{"compound": "the reaction BHF2* → BF2* + H* on Ru(0001)", "method": "r2SCAN+rVV10//rev-vdW-DF2", "remark": "the same calculation in rev-vdW-DF2 missed its lab check", "activation barrier relative to the adsorbed reactant [eV]": 0.03, "TS energy vs. gas-phase reactant [eV]": -1.26}
{"compound": "CHCCH* → CHCC* + H* on Mo(321)", "method": "rev-vdW-DF2", "remark": "this method missed its lab check", "activation barrier relative to the adsorbed reactant [eV]": 0.64}